[r2SCAN meta-GGA] In2CuSeS3 [P1, #1]: Cu–S nearest-neighbor distance = 2.27 Å, Cu–Se nearest-neighbor distance = 2.42 Å, In–S nearest-neighbor distance = 2.48 Å